Computed values

Compound, Symmetry, Case, Method, RPA-corrected E_f(V_Te) [eV]
Ga4SnSb2Te, I-42m, point defect v_Te[0], r2SCAN+rVV10 with the RPA's correction, 3.69